Task: estimate the r²SCAN result for TaNb2W3Al2 in No. 5.
Answer: density of states within about 0.4 eV of the Fermi level 0.891 states/eV per atom and energy of mixing from Ta3W3Al2 and Nb3W3Al2 in the R32 structure -0.151 meV/atom

Q: What does r²SCAN give for Hg on the In site (5-fold site) in Sr3In7Ga4 in No. 2 (sublattice concentration 1/14)?
A: The density of states within about 0.4 eV of the Fermi level is 0.345 states/eV per atom.

Q: What does r²SCAN give for MgCd3Hf4Bi4 in No. 38?
A: The density of states within about 0.4 eV of the Fermi level is 0.444 states/eV per atom and the energy of mixing from MgHfBi and CdHfBi in the I4/mmm structure is 2.623 meV/atom.

Task: estimate the r²SCAN result for Y substituting for Tb in TbTl3 in Pm-3m (25% Y) (remark: not the ground state).
Answer: density of states within about 0.4 eV of the Fermi level 1.157 states/eV per atom, spin polarisation near the Fermi level -60.68 %, net spin moment of the cell 17.78 μB and largest spin moment on one atom 5.921 μB

Task: estimate the r²SCAN result for a neutral Fe-on-Cr antisite in V4CrFe3 in No. 123 (supercell size: 32 atoms) (remark: doubtful).
Answer: density of states within about 0.4 eV of the Fermi level 0.829 states/eV per atom, spin polarisation near the Fermi level 29.39 %, net spin moment of the cell 9.54 μB and largest spin moment on one atom 1.917 μB

Q: What does r2SCAN+rVV10 give for HfSnPt2Se8 in No. 12?
A: The density of states within about 0.4 eV of the Fermi level is 0.185 states/eV per atom.

Q: What does LDA give for Fe4GaAl3 in No. 47?
A: The density of states within about 0.4 eV of the Fermi level is 1.159 states/eV per atom, the spin polarisation near the Fermi level is -49.96 % and the largest spin moment on one atom is 0.883 μB.

Task: estimate the r²SCAN result for Ge on the Si site (site 4 of 5) in RuNi4Si10 in No. 166 (Ge doping level: 3.33%).
Answer: density of states within about 0.4 eV of the Fermi level 0.238 states/eV per atom

Q: What does r2SCAN+SOC give for a neutral Zr monovacancy (3-fold site) in Zr4InN3 in No. 194 (supercell size: 48 atoms)?
A: The density of states within about 0.4 eV of the Fermi level is 0.312 states/eV per atom.

Q: What does HSE06 give for Nb on the Mo site in MoPd6Zn in No. 123 (sublattice concentration 1/4)?
A: The density of states within about 0.4 eV of the Fermi level is 0.276 states/eV per atom.

Q: What does PBEsol give for a neutral N interstitial in Zr5N5O2 in C2/m (36-atom cell)?
A: The density of states within about 0.4 eV of the Fermi level is 0.095 states/eV per atom.

Q: What does N12 give for a neutral Au monovacancy (next to 9 Au, 1 La and 4 Zn) in LaAu7Zn5 in No. 5 (supercell size: 26 atoms)?
A: The density of states within about 0.4 eV of the Fermi level is 0.395 states/eV per atom.